Computed values

compound & symmetry & system & functional & remark & result \\
\hline
TaC & Fm-3m & migration of the Ru$_\text{Ta}$–V$_\text{Ta}$ pair, rock-salt & DFT (r2SCAN) & The lowest form has the vacancy as far from the guest as the definition allows, so they may repel, and be kept together only by the definition & migration barrier (in all three dimensions) 4.72 eV; top of the highest hop in which the guest moves 3.19 eV \\
SiC & - & migration of the K interstitial, 3C, q = +1, unpaired electrons: 2 & CCSD(T) embedded in RPA+ & If the spin changes on the way, to 0 unpaired electrons, the barrier in r2SCAN could be as low as 1.42 eV; If the spin changes on the way, to 0 unpaired electrons, the barrier in HSE06 could be as low as 1.24 eV; The program warned of gap_may_close; The region's orbitals weren't clearly set apart from the rest in both structures, so the two regions may not be alike; The program warned of embedding_orbital_count_uncertain and gap_may_close; this method missed its lab check & migration barrier (in all three dimensions) 1.62 eV \\
Nb & Im-3m & migration of the B interstitial, bcc & DFT (r2SCAN) & - & migration barrier (in all three dimensions) 0.88 eV \\
In2O3 & Ia-3 & N migration by the vacancy mechanism, bixbyite, on O's site, paired with a vacancy of O, charge +1 & hybrid DFT (HSE06) & - & migration barrier (in all three dimensions) 1.60 eV; top of the highest hop in which the guest moves 1.48 eV \\
CdCl2-type NiCl$_{2}$ & - & migration of the Ni vacancy, ion charge: 2, path: the easiest & r2SCAN+U+rVV10 on a learned potential's paths & - & migration barrier 0.98 eV \\
GeO$_{2}$ & - & migration of the Cl interstitial, α-quartz, q = -1 & RPA+ on r2SCAN's orbitals & this method missed its lab check & migration barrier (along [0 0 1]) 0.16 eV \\
ZnS & F-43m & migration of the K interstitial, zinc-blende, q = +1 & hybrid DFT (HSE06) & The lowest form's or the saddle's largest moves, in the smaller cell and then in HSE06, add up to over 0.8 Å, so HSE06's value is less sure & migration barrier (in all three dimensions) 0.29 eV \\
GaAlN$_{2}$ & Pmc2$_{1}$ & migration of the N vacancy, ion charge: -3, path: the easiest & r2SCAN on a learned potential's paths & - & migration barrier 2.78 eV \\
NiPdGe & P4/nmm & migration of the Ge interstitial, path: the easiest & r2SCAN on a learned potential's paths & - & migration barrier 0.94 eV \\
RbLiMo$_{3}$O$_{10}$ & Pnma & migration of the Li interstitial, ion charge: 1, path: the easiest & r2SCAN on a learned potential's paths & - & migration barrier 0.51 eV \\
InP & F-43m & Si migration by the interstitial mechanism, zinc-blende, charge +2 & hybrid DFT (HSE06) & - & migration barrier (in all three dimensions) 1.30 eV \\
Al$_{2}$O$_{3}$ & R-3c & migration of the vanadium interstitial, corundum, q = +2, unpaired electrons: 3 & DFT (r2SCAN) & - & migration barrier (along [0 0 1]) 3.46 eV; upper bound on the migration barrier (in all three dimensions) 3.61 eV \\
BN & - & migration of the H interstitial, zinc-blende, q = -1 & hybrid DFT (HSE06) & this method missed its lab check & migration barrier (in all three dimensions) 1.37 eV \\
SnO$_{2}$ & - & migration of the Cl$_\text{O}$–V$_\text{O}$ pair, rutile, q = +1 & hybrid DFT (HSE06) & The lowest form has the vacancy as far from the guest as the definition allows, so they may repel, and be kept together only by the definition; this method missed its lab check & migration barrier (along [0 0 1]) 3.66 eV \\
BeO & P6$_{3}$mc & migration of the B interstitial, wurtzite, q = -1 & DFT (r2SCAN) & - & migration barrier (within the (0 0 1) plane) 0.82 eV; upper bound on the migration barrier (in all three dimensions) 1.25 eV \\
Si & - & migration of the B$_\text{Si}$–V$_\text{Si}$ pair, diamond-cubic, q = -1, unpaired electrons: 2 & RPA+ on r2SCAN's orbitals & r2SCAN's gap at that k-point is only 0.42 eV in one structure, and the RPA is unsure at small gaps; The program warned of lost_moment; this method missed its lab check & migration barrier (in all three dimensions) 2.08 eV \\
Ga2O3 & - & Ca migration by the interstitial mechanism, β-phase, charge +2 & RPA+ on HSE06's orbitals & this method missed its lab check & migration barrier (along [0 1 0]) 0.65 eV \\
SrTiO$_{3}$ & - & migration of the Ti vacancy, tetragonal, q = -4 & RPA+ on HSE06's orbitals & The elastic band doubled back on itself, so its highest point may not be the hop's lowest saddle; not checked against measurements & migration barrier (one hop, over the second shortest distance, 3.91 Å) 5.38 eV \\
Sr$_{3}$As$_{4}$ & Fdd2 & migration of the Sr vacancy, path: the easiest & r2SCAN+rVV10 on a learned potential's paths & - & migration barrier 1.06 eV \\
CaTa2O6 & Pnma & O migration by the vacancy mechanism, charge: -2, path: the easiest & r2SCAN on a learned potential's paths & - & migration barrier 0.96 eV \\
Sc$_{2}$O$_{3}$ & Ia-3 & migration of the Ar interstitial, bixbyite, q = 0 & DFT (r2SCAN) & - & migration barrier (in all three dimensions) 2.49 eV \\
BAs & - & migration of the Co interstitial, zinc-blende, q = +1, unpaired electrons: 2 & DFT (r2SCAN) & this method missed its lab check & migration barrier (in all three dimensions) 1.92 eV \\
Ge & Fd-3m & Al migration by the interstitial mechanism, diamond-cubic, charge +1 & DFT (r2SCAN) & - & migration barrier (in all three dimensions) 1.08 eV \\
WSe$_{2}$ & - & migration of the Li interstitial, bulk 2H, q = +1 & RPA+ on HSE06's orbitals & this method missed its lab check & migration barrier (within the (0 0 1) plane) 0.53 eV \\